Simulation summary

Q: What does r2SCAN+rVV10 give for a shorted FeCAP made of (001)-oriented Pca21 Hf0.5Zr0.5O2 and (111)-oriented, tantalum-terminated TaN electrodes (8 cation planes thick, ordered alloy, rock-salt TaN strained to fit the film, abrupt single-domain model, polarization counted from cubic fluorite, with 1/2 F added for each outermost cation at its top interface, polarized away from the top interface, at the interface that the polarization points toward) (remark: not checked against measurements; an electrode reconstructed)?
A: The areal density of contacts from the film's Hf to the electrode's Ta is 15.1 per nm², the shortest length of contacts from the film's Hf to the electrode's Ta is 2.92 Å and the mean length of contacts from the film's Hf to the electrode's Ta is 3.36 Å.